DFT results

## atomic O adsorbed on bare anatase TiO2(101), adsorbate loading of 0.86 per nm²
HSE06-D3//r2SCAN+rVV10 results
remark: not checked against measurements
adsorption energy, negative when adsorption is favourable: -1.84 eV
energy of adsorption from half an isolated O<sub>2</sub> molecule: 0.87 eV

## GeH4 adsorbed on hydroxylated α-Al2O3(0001), with 15.3 bridging OH per nm², coverage 0.73 per nm², intact
r2SCAN+rVV10 results
remark: not checked against measurements
adsorption energy, negative when adsorption is favourable: -0.28 eV

## CF4 adsorbed on bare monoclinic HfO2(-111), coverage 0.76 per nm², intact
HSE06-D3//r2SCAN+rVV10 results
remark: not checked against measurements
adsorption energy, negative when adsorption is favourable: -0.28 eV

## BH3 adsorbed on bare Ru(0001), coverage 0.99 per nm², intact
r2SCAN+rVV10 results
remark: this method missed its lab check; counts from the monomer, though the vapour can be largely dimers
adsorption energy, negative when adsorption is favourable: -3.29 eV

## Al(C<sub>2</sub>H<sub>5</sub>)<sub>2</sub>F adsorbed on the Al-terminated Al<sub>3</sub>Ti(110) surface
optB88-vdW//rev-vdW-DF2 results
remark: the same calculation in rev-vdW-DF2 missed its lab check; some starts fell apart, so it may be short-lived
surface binding energy of the adsorbate, E<sub>b</sub> (negative if bound): -1.43 eV
formation energy referenced to solid Al and gas-phase CH<sub>4</sub>, HF and H<sub>2</sub>: -0.16 eV

## Al(CH3CH(CH2)CH3)3 adsorbed on Al-terminated θ-CuAl2(001) precovered with 21.9 Cu per nm², surface cell area 1.83 nm²
optB88-vdW//rev-vdW-DF2 results
remark: the same calculation in rev-vdW-DF2 missed its lab check on clean surfaces; the layer has a lower arrangement that the search missed; the layer is metastable
surface binding energy of the adsorbate, E<sub>b</sub> (negative if bound): -2.33 eV

## TaCl<sub>5</sub> adsorbed on bare bixbyite-structured Y<sub>2</sub>O<sub>3</sub>(111), coverage 0.52 × 10¹⁴ cm⁻², molecular state
RPBE-D3//r2SCAN+rVV10 results
remark: not checked against measurements
adsorption energy, negative when adsorption is favourable: -3.52 eV

## Hf(NEt2)4 adsorbed on amorphous SiO2 with 2.1 OSiMe3 and 2.1 OH per nm², coverage 0.69 × 10¹⁴ cm⁻², molecular state
HSE06-D3//r2SCAN+rVV10 results
remark: not checked against measurements; one small patch, and a learned potential made the glass; the surface is metastable, as it has a lower form
adsorption energy, negative when adsorption is favourable: -1.03 eV